ZnHfN₂ in I-42d, #122 by HSE -> calculated widest gap near the Fermi level 3.247 eV, calculated gap between filled and empty levels 3.247 eV
Ba₈AgAs₅ in I-4, #82, Ge-on-As substitution (Ge_As) (site 1 of 2), 20% Ge-doped by optB88-vdW -> net spin moment of the cell 1 μB
In5GaSe6 in P3m1, Pb substituting for In (site 2 of 5), 1 in 20 by r²SCAN+rVV10 (remark: doubtful: the moment doesn't fit the electron count, so bands are partly filled on this k-mesh) -> calculated gap between filled and empty levels 0.000 eV
Cu₃Sn in P6₃/mmc, #194, Ir-on-Cu substitution (Ir_Cu), 1/18 substitution by r²SCAN+SOC (remark: doubtful) -> substitution energy -0.01 eV
Ti₆VSb₂ in P-62m, #189, Sn-on-Sb substitution (Sn_Sb), 1/6 substitution by r²SCAN -> density of states within about 0.4 eV of the Fermi level 0.964 states/eV per atom
Fr₂ScTlBr₆ in Fm-3m, #225 by r²SCAN -> lattice constant a 11.64 Å
Sc₃HfPt₁₂ in P4/mmm, #123, neutral Pt-on-Sc antisite defect (Pt_Sc) (site 2 of 2), 32-site supercell, all Δμ = 0 relative to the elemental phases by rMS-RPBEl (remark: doubtful: it includes the strain energy of another functional's geometry) -> formation energy 4.94 eV
LiCaUF₈ in I-4, #82 by r²SCANh -> calculated gap between filled and empty levels 2.498 eV, largest spin moment on one atom 0.864 μB
Heusler MnRu₂Sb, Fe-on-Mn substitution (Fe_Mn), 1/8 substitution by HSE12s -> density of states within about 0.4 eV of the Fermi level 0.273 states/eV per atom, spin polarisation near the Fermi level 43.54 %, net spin moment of the cell 34.77 μB, largest spin moment on one atom 4.328 μB
ScPtSn in F-43m, (110) surface, 11.2 Å film by r²SCAN -> work function 3.98 eV
Cu₂HgSnTe₄ in I-42m, #121, Pd-on-Cu substitution (Pd_Cu), 1/8 substitution by r²SCAN -> lattice constant a 6.267 Å, lattice constant c 12.45 Å, mean distance from the doped site to its 4 nearest neighbours 2.632 Å, change in volume per atom 0.414 %
Ir₅Rh₂Co₇ in P3m1, #156 by MACE-MPA-0 (machine-learned potential) -> elastic constant C44 97.37 GPa, Poisson's ratio (Hill average) 0.296
BeZn3Te2S2 in Cmm2 by GGA-PBEsol (remark: doubtful) -> static dielectric constant 10.3
HfPo (001) in Fm-3m, #225, 11.9-Å-thick slab by GGA-PBEsol -> work function 3.62 eV
Ta₄W₃ (010) in Cm, #8, 6.4-Å-thick slab by GGA-PBEsol -> work function 4.21 eV
MoCoGe in Pnma, #62 by r²SCAN -> lattice constant a 6.124 Å, lattice constant b 3.692 Å, lattice constant c 7.006 Å, density 9.540 g/cm³, mean distance to the nearest neighbour 2.392 Å, mean distance from Co to its 4 nearest neighbours 2.320 Å
Ru₃B (110) in Cmcm, #63, 8.0-Å-thick slab by HSE -> density of states within about 0.2 eV of the Fermi level 0.718 states/eV per atom
Al₃GaS₄I₄ in Cm, #8 by LAK -> calculated band gap 1.84 eV
KAgCO3 in Ibca, Si substituting for C, 1 in 4 by r²SCAN -> substitution energy -2.08 eV
Mg₂ZnTe₃ (010) in Cc, #9, 6.7-Å-thick slab by HSE -> calculated band gap 2.83 eV
Hf₂Ti₄SiGeO₁₆ in Immm, #71 by r²SCAN -> onset of strong absorption (10 per μm) 3.440 eV, reflectance at 589 nm 18.05 %, refractive index at 589 nm 2.477, extinction coefficient at 589 nm 0.000, refractive index at 193 nm 2.468, extinction coefficient at 193 nm 1.026
LiCa₂ReO₆ in C2/m, #12, neutral O vacancy defect (Vac_O) (2-fold site), cell size N_atoms = 40 by r²SCAN -> largest shift of a host atom 0.291 Å
PbMn₂O₆ (11-20) in P-31m, #162, 7.4-Å-thick slab by HSE (remark: not the ground state; doubtful: it includes the strain energy of another functional's geometry) -> surface energy 1.65 J/m2
Fe₂Co₂Ni (100) in I4mm, #107, 6.1-Å-thick slab by HSEsol (remark: doubtful: the run may have ended in a false, metastable or unconverged electronic or spin state) -> net magnetic moment 2.18 μB/atom